Calculated properties

Task: estimate the PBE+D3(BJ) result for a 2D form of Sb₂Se₂Te [R3m] (1 monolayer).
Answer: mean NN distance 2.904 Å, height difference Δz between the highest and lowest atoms 6.984 Å and a 4.082 Å

Q: What does DFT-LDA give for a (1 0 0)-oriented surface of CoAuPb₄ [I422] (film thickness 13.8 Å)?
A: The mean NN distance is 2.689 Å, the z_max − z_min of the slab's atomic positions is 12.64 Å and the smallest interatomic separation is 2.602 Å.

Task: estimate the DFT (PBE) result for the (100) surface of Ti4CS [I-4m2] (6.7 Å film).
Answer: mean NN distance 2.127 Å, z_max − z_min of the slab's atomic positions 5.211 Å and smallest interatomic separation 1.970 Å

Task: estimate the DFT (PBE) result for the (11-20) surface of Zr2CN [R-3m] (6.6 Å film).
Answer: mean NN distance 2.157 Å, z_max − z_min of the slab's atomic positions 4.827 Å and smallest interatomic separation 2.142 Å

Task: estimate the r2SCAN meta-GGA result for a (0 1 0)-oriented surface of CaF₂ [Pmc2₁] (film thickness 8.3 Å).
Answer: mean NN distance 2.232 Å, z_max − z_min of the slab's atomic positions 6.993 Å and smallest interatomic separation 2.123 Å

Task: estimate the DFT (PBEsol) result for a (112̄0)-oriented surface of ordered InP₀.₅As₀.₅ [R3̄m] (film thickness 3.9 Å).
Answer: mean NN distance 2.556 Å, z_max − z_min of the slab's atomic positions 2.465 Å and smallest interatomic separation 2.534 Å

Task: estimate the DFT (PBE) result for a (0 1 0)-oriented surface of Ta₂WCN₂ [Amm2] (film thickness 9.2 Å).
Answer: mean NN distance 2.036 Å, z_max − z_min of the slab's atomic positions 8.107 Å and smallest interatomic separation 1.979 Å

Task: estimate the PBE+D3(BJ) result for a 2D form of B₂S₂Te [P3̄m1] (number of layers: 2).
Answer: mean NN distance 2.043 Å, height difference Δz between the highest and lowest atoms 16.05 Å and mean interlayer spacing ⟨d⟩ 9.569 Å

Q: What does DFT (PBE) give for the (111) surface of L12 Pt3Mn [Pm-3m] (4.5 Å film)?
A: The mean NN distance is 2.729 Å, the z_max − z_min of the slab's atomic positions is 2.261 Å and the smallest interatomic separation is 2.724 Å.

Q: What does PBE+D3(BJ) give for a 2D form of TiSnS₄ [P2/m] (1 monolayer)?
A: The mean NN distance is 2.473 Å, the height difference Δz between the highest and lowest atoms is 2.921 Å, the a is 3.518 Å and the b is 6.230 Å.

Task: estimate the DFT (PBEsol) result for the (110) surface of rock-salt CrN [Fm-3m] (8.6 Å film) (remark: not the ground state; doubtful).
Answer: mean NN distance 1.902 Å, z_max − z_min of the slab's atomic positions 7.285 Å and smallest interatomic separation 1.862 Å

Task: estimate the r2SCAN meta-GGA result for a (0 1 0)-oriented surface of ordered Mg₀.₄Cd₀.₂Zn₀.₄Te [Imm2] (film thickness 6.7 Å).
Answer: mean NN distance 2.689 Å, z_max − z_min of the slab's atomic positions 4.906 Å and smallest interatomic separation 2.606 Å

Task: estimate the DFT (PBE) result for a sheet of HfZrSeS3O2.
Answer: mean NN distance 2.118 Å, height difference Δz between the highest and lowest atoms 6.280 Å, a 3.529 Å, b 5.035 Å, nearest-neighbor distance averaged over S atoms 2.326 Å and nearest-neighbor distance averaged over O atoms 1.826 Å

Task: estimate the DFT (PBEsol) result for a (1 0 0)-oriented surface of ZrVP [Pnma] (film thickness 9.8 Å).
Answer: mean NN distance 2.477 Å, z_max − z_min of the slab's atomic positions 9.500 Å and smallest interatomic separation 2.370 Å

Task: estimate the DFT (PBEsol) result for a (1 0 0)-oriented surface of ordered Ba₀.₈Sr₀.₂ [I4/m] (film thickness 10.8 Å).
Answer: mean NN distance 4.140 Å, z_max − z_min of the slab's atomic positions 9.658 Å and smallest interatomic separation 4.065 Å

Task: estimate the DFT (PBE) result for a (0 0 1)-oriented surface of LaB₁₂ [Fm3̄m] (film thickness 7.6 Å).
Answer: mean NN distance 1.761 Å, z_max − z_min of the slab's atomic positions 5.855 Å and smallest interatomic separation 1.642 Å

Task: estimate the DFT (PBE) result for a (112̄0)-oriented surface of wurtzite InN [P6₃mc] (film thickness 5.4 Å).
Answer: mean NN distance 2.109 Å, z_max − z_min of the slab's atomic positions 3.663 Å and smallest interatomic separation 2.081 Å

Q: What does r2SCAN meta-GGA give for a (1 0 0)-oriented surface of MgAlB₄ [Immm] (film thickness 7.6 Å)?
A: The mean NN distance is 1.916 Å, the z_max − z_min of the slab's atomic positions is 6.589 Å and the smallest interatomic separation is 1.605 Å.

Task: estimate the DFT (PBEsol) result for a (1 1 0)-oriented surface of AlSb [F4̄3m] (film thickness 4.4 Å).
Answer: mean NN distance 2.621 Å, z_max − z_min of the slab's atomic positions 2.749 Å and smallest interatomic separation 2.621 Å

Task: estimate the r2SCAN meta-GGA result for a (112̄0)-oriented surface of ordered Mg₀.₂Zn₀.₈S [R3m] (film thickness 7.8 Å).
Answer: mean NN distance 2.285 Å, z_max − z_min of the slab's atomic positions 6.266 Å and smallest interatomic separation 2.245 Å

Task: estimate the DFT (PBE) result for a (0 1 0)-oriented surface of CoWP [Pnma] (film thickness 7.5 Å).
Answer: mean NN distance 2.293 Å, z_max − z_min of the slab's atomic positions 5.822 Å and smallest interatomic separation 2.207 Å

Task: estimate the DFT (PBE) result for a (100) surface slab of CoCuAl (approximately 7 Å thick, with Sn on the outermost Al sites) (remark: doubtful).
Answer: mean NN distance 2.491 Å, height difference Δz between the highest and lowest atoms 6.556 Å and nearest-neighbour separation between a substitutional atom and the host film 2.679 Å

Task: estimate the r2SCAN meta-GGA result for a (0 0 1)-oriented surface of fcc Cu (film thickness 14.3 Å).
Answer: mean NN distance 2.509 Å, z_max − z_min of the slab's atomic positions 12.42 Å and smallest interatomic separation 2.489 Å

Task: estimate the r2SCAN meta-GGA result for a (1 1 0)-oriented surface of rock-salt SnTe (film thickness 9.1 Å).
Answer: mean NN distance 2.972 Å, z_max − z_min of the slab's atomic positions 6.862 Å and smallest interatomic separation 2.971 Å

Q: What does DFT (PBEsol) give for a (1 1 0)-oriented surface of V₂ZnAl [P4/mmm] (film thickness 7.3 Å)?
A: The mean NN distance is 2.541 Å, the z_max − z_min of the slab's atomic positions is 5.801 Å and the smallest interatomic separation is 2.485 Å.

Task: estimate the DFT (PBE) result for a (001) film of ScN (about 9 Å thick, with Y for the outermost Sc).
Answer: mean NN distance 2.251 Å, height difference Δz between the highest and lowest atoms 6.995 Å and nearest-neighbour separation between a substitutional atom and the host film 2.256 Å

Q: What does DFT (PBEsol) give for a (0 1 0)-oriented surface of MoAg [P2₁/m] (film thickness 6.1 Å)?
A: The mean NN distance is 2.538 Å, the z_max − z_min of the slab's atomic positions is 4.295 Å and the smallest interatomic separation is 2.385 Å.

Q: What does DFT (PBEsol) give for a (0 1 0)-oriented surface of M'-LuTaO₄ [P2/c] (film thickness 5.4 Å)?
A: The mean NN distance is 1.937 Å, the z_max − z_min of the slab's atomic positions is 4.506 Å and the smallest interatomic separation is 1.840 Å.

Task: estimate the DFT (PBE) result for a (0 0 1)-oriented surface of W₂MoSi₆ [C222] (film thickness 19.9 Å).
Answer: mean NN distance 2.528 Å, z_max − z_min of the slab's atomic positions 17.81 Å and smallest interatomic separation 2.440 Å

Task: estimate the DFT (PBEsol) result for a (0 1 0)-oriented surface of TiTaSi₄ [Amm2] (film thickness 3.5 Å).
Answer: mean NN distance 2.470 Å, z_max − z_min of the slab's atomic positions 3.273 Å and smallest interatomic separation 2.369 Å

Task: estimate the r2SCAN+rVV10 result for a 2D form of GeBi₂Se₄ [R3m] (1 monolayer).
Answer: mean NN distance 2.814 Å, height difference Δz between the highest and lowest atoms 10.66 Å and a 4.048 Å

Task: estimate the DFT (PBEsol) result for a (0001)-oriented surface of Sr₃GaN₃ [P6₃/m] (film thickness 5.4 Å).
Answer: mean NN distance 2.184 Å, z_max − z_min of the slab's atomic positions 2.705 Å and smallest interatomic separation 1.921 Å